Calculated properties

Our DFT code (r2SCAN, Freysoldt) gives a fourfold-coordinated vacancy adjacent to one Sr dopant in polar HfO2 at Δμ(O) = −4.5 eV a thermal ionisation energy of the first trapped electron of 1.63 eV, an optical ionization energy of the first trapped electron of 2.72 eV, a U value of the defect of 0.480 eV and an E_bind of 1.82 eV.

Our DFT code (r2SCAN, Freysoldt) gives fourfold vacancy beside Ge and Sc in Y2O3 at Δμ(O) = −2 eV a thermal ionisation energy of the first trapped electron of 2.27 eV and an optical ionization energy of the first trapped electron of 4.26 eV.

VASP (PBEsol, Makov-Payne) gives vacancy on a fourfold site neighboring La in ZrO2 for Δμ(O) = −4.15 eV a thermal ionisation energy of the first trapped electron of 1.14 eV and a relaxation energy of the first added electron of 0.883 eV.